trigonal Ag1 P2 Sc1 Se6 (space group No. 163), selenium-site oxygen, at the chemical potential limit most favorable to the defect
functional: r²SCAN+rVV10 with HSE06 band edges
defect formation energy E^f for a mid-gap Fermi level: 0.74 eV

monoclinic Ga2 In1 Sb3 (space group No. 9), antimony-site carbon, 4a (0.37, 0.41, 0.11)
functional: r²SCAN+rVV10 with HSE06 band edges
E(0/−) - E_VBM: 0.01 eV
E_CBM - E(0/−): 0.63 eV

monoclinic HfO2 (space group No. 14), complex formed by hafnium-site silicon and oxygen-site nitrogen
functional: PBE0
remark: some electrons of N_O–Si_Hf(-2) may be the host's own; some electrons of N_O–Si_Hf(-3) may be the host's own
E(2−/3−) - E_VBM: 5.88 eV

monoclinic Cs6 Ga1 Sb3(10-1) slab (space group No. 11), outermost layer Cs, subsurface Cs and Ga, from the bulk band edges
functional: r²SCAN+rVV10
ionization potential (IP): 2.34 eV

orthorhombic Cu1 Hf1 S4 Sc1 (space group No. 74), sulfur-site nitrogen, Wyckoff site 8h, x = 0, y = 0.01, z = 0.25
functional: r²SCAN with HSE06 band edges
E(0/−) - E_VBM: 0.01 eV
E_CBM - E(0/−): 0.89 eV

trigonal Ba1 Ca2 Mg1 O8 Si2 (space group No. 147), calcium-site lithium
functional: r²SCAN with HSE06 band edges
remark: further charges may be stable
spectral width of the emission at room temperature (e⁻ capture, initial q = 0): 0.78 eV

triclinic Ge4 S1 Se3 (space group No. 2), germanium-site hafnium, 2i site at (0.24, 0.62, 0.62)
functional: DD-RSH-CAM
remark: further charges may be stable
E(2+/+) - E_VBM: 0.78 eV
E_CBM - E(2+/+): 0.67 eV

orthorhombic Ge5 Ir3 Y2 (space group No. 72), neutral vacant germanium site, Wyckoff site 8g, x = 0, y = 0.22, z = 0.25, germanium-rich environment
functional: r²SCAN
formation energy before geometry optimization: 2.12 eV
change in total magnetization: 0.0 μ_B

NdFe4Al8 (space group I4/mmm), (110) surface, ending in 2 Al over 2 Al and 2 Fe
functional: r²SCAN
WF: 4.04 eV

Ga2GeTe (space group I-42d), Te on Ga's site
functional: r²SCAN+rVV10 with HSE06 band edges
unpaired-electron count n_unp at a net charge of +1: 0.00
unpaired-electron count n_unp at a net charge of 0: 1
unpaired-electron count n_unp at a net charge of -1: 0.00

monoclinic Ga1 In1 O4 Zn1 (space group No. 10), complex formed by a vacant zinc site and gallium-site tin, ordered alloy structure
functional: HSE06
remark: the host may rearrange around Sn_Ga–v_Zn(+2); a lower state of Sn_Ga–v_Zn(+2) may be missing
metastable E(2+/+) - E_VBM: 1.02 eV
metastable E_CBM - E(2+/+): 1.96 eV

orthorhombic Ba1 S3 Te1 (space group No. 62), tellurium-site dysprosium
functional: r²SCAN+rVV10 with HSE06 band edges
remark: further charges may be stable; 4f levels left out
E(3+/+) - E_VBM: 0.24 eV
E_CBM - E(3+/+): 2.44 eV
E(+/−) - E_VBM: 0.97 eV
E_CBM - E(+/−): 1.71 eV